Calculated properties

Formula  Space group  Functional  Cell volume per atom [Å³/atom]
GaBi2AlO6  R3  DFT (PBEsol)  11.5